Compound & Space group & System & Functional & Remark & Shortest Si–O bond length at peak stress among bonds present in the unstrained crystal [Å] & max. Si-O interatomic distance at max. stress (zero-strain neighbor list) [Å] \\
\hline
SiO2 & P41212 & α-cristobalite structure, in tension along [110], other stresses relaxed & DFT (r2SCAN) & the structure may change to another form before the highest stress; past the first instability in r2SCAN & 1.75 & 1.80 \\